With DFT-r2SCAN, we obtain for Au1 Cs1 Rb1 Sb1 in #11 (on the lattice of CsRbAgSb) a mean distance to the closest neighbouring atom of 3.221 Å and a mean distance d_avg of the 2 nearest atoms from the Au site of 2.670 Å.
With DFT-PBEsol, we obtain for I5 In1 Na4 in #71 a wavenumber of the lowest-lying optical phonon at the Brillouin zone centre (negative if imaginary) of 24.67 cm⁻¹, an orientationally averaged electronic relative permittivity ε_r,∞ of 4.376 and a long-wavelength index of refraction (isotropic average) of 2.092.